Simulation summary

- 4H-carborundum, defect pair of a Be dopant on a Si site and a Ga dopant on a Si site, 4H polytype, charge 0, spin 1/2, on the hexagonal site of Si and the hexagonal site of Si, about C1 symmetry, nucleus: Be with 3 C at 1.78 to 1.89 Å, part of the defect, 1.89 Å from the atom with the most spin: r²SCAN on HSE06 geometries (remark: not fully relaxed; probably depends on the cell's size) isotropic ⁹Be hyperfine coupling a 1.33 MHz, axial ⁹Be hyperfine coupling b (A∥ = a + 2b) -0.72 MHz, quadrupole coupling eQVzz/h of ⁹Be 1.23 MHz, net spin on the atom (in its Voronoi cell) 0.023 electrons
- gallium(III) nitride, defect pair of a Mn dopant on a Ga site and an interstitial Be atom, charge +1, spin 5/2, about Cs symmetry, nucleus: Be with 3 N at 1.66 to 1.72 Å, 4 Ga at 2.27 to 2.61 Å and 1 Mn at 2.28 Å, part of the defect, 2.28 Å from the atom with the most spin: DFT-HSE06 isotropic ⁹Be hyperfine coupling a 0.46 MHz, axial ⁹Be hyperfine coupling b (A∥ = a + 2b) -0.82 MHz, quadrupole coupling eQVzz/h of ⁹Be 1.83 MHz, field-gradient asymmetry η 0.25, net spin on the atom (in its Voronoi cell) 0.023 electrons, net s spin on the atom (in its PAW sphere) -0.002 electrons
- β-gallia (space group C2/m, no. 12), defect pair of a Be dopant on a Ga site and a Hf dopant on a Ga site, charge +1, spin 1/2, on the Ga site with 4 O at a mean 1.84 Å and the Ga site with 6 O at a mean 2.00 Å, about C1 symmetry, nucleus: Be with 4 O at 1.60 to 1.87 Å, part of the defect, 1.87 Å from the atom with the most spin: DD-PBE0 on HSE06 geometries isotropic ⁹Be hyperfine coupling a 2.71 MHz, axial ⁹Be hyperfine coupling b (A∥ = a + 2b) -1.21 MHz, quadrupole coupling eQVzz/h of ⁹Be 1.00 MHz, net spin on the atom (in its Voronoi cell) -0.006 electrons
- aluminium nitride, defect pair of a Be dopant on an Al site and a C dopant on a N site, charge +1, spin 1/2, about Cs symmetry, nucleus: Be with 3 N at 1.68 to 1.71 Å and 1 C at 1.85 Å, part of the defect, 1.85 Å from the atom with the most spin: PBEsol on HSE06 geometries (remark: this charge is never the stable one) isotropic ⁹Be hyperfine coupling a 1.32 MHz, axial ⁹Be hyperfine coupling b (A∥ = a + 2b) -0.58 MHz, quadrupole coupling eQVzz/h of ⁹Be 1.02 MHz, net spin on the atom (in its Voronoi cell) -0.002 electrons
- carbon (space group Fd-3m, no. 227), defect pair of Be at a substitutional site and Mg at a substitutional site, charge +1, spin 1/2, about Cs symmetry, nucleus: Be with 6 C at 1.64 to 1.88 Å and 1 Mg at 1.91 Å, part of the defect, 3.51 Å from the atom with the most spin: r²SCAN on HSE06 geometries isotropic ⁹Be hyperfine coupling a 0.28 MHz, axial ⁹Be hyperfine coupling b (A∥ = a + 2b) 0.32 MHz, quadrupole coupling eQVzz/h of ⁹Be 1.62 MHz, net spin on the atom (in its Voronoi cell) 0.001 electrons